Computed values

AuInGa2 (P4/mmm)
functional: HSE
elastic constant C33: 77.37 GPa
elastic constant C44: 6.17 GPa
Poisson's ratio (Hill average): 0.450
longitudinal speed of sound in a polycrystal: 2.554 km/s
transverse speed of sound in a polycrystal: 0.774 km/s
elastic Debye temperature: 96.49 K

As3Ga2In5Sb4 (R3m, #160)
functional: vdW-DF3-opt2
theoretical band gap: 0.0 eV

MoS8WZn2 (P2, #3)
functional: r²SCAN+rVV10+SOC
volume: 20 Å³ per atom

PdNi2Ga (P4/mmm)
functional: MACE-MPA-0 (machine-learned potential)
energy of formation: -0.3 eV per atom

AlAs2Ga4N3 (P1, #1)
functional: PET-OMat-S+D3(BJ) (machine-learned potential)
shear modulus (Hill average): 69.87 GPa
Young's modulus (Hill average): 174.3 GPa
highest zone-centre vibration of the computed cell: 610.3 cm⁻¹
energy of mixing from Ga4AlN5 and Ga4AlAs5 in the I-4 structure: 185.7 meV/atom
Poisson's ratio (Hill average): 0.247
Vickers hardness (empirical estimate): 10.55 GPa

Br6K2LaRb (R3, #146), +1% biaxial strain in the (0001) plane
functional: HSE
theoretical smallest direct gap: 5.739 eV

GeO4Zr (I41/a, #88), +1.6% biaxial strain in the (100) plane
functional: rigid-ion Morse (force field)
energy relative to the unstrained cell: 7.067 meV/atom
mean in-plane stress, positive in tension: 6.428 GPa

Ba2GeZn (Fm-3m, #225)
functional: LDA
density of states within about 0.2 eV of the Fermi level: 0.153 states/eV per atom
mean Fermi velocity: 4.097 10⁵ m/s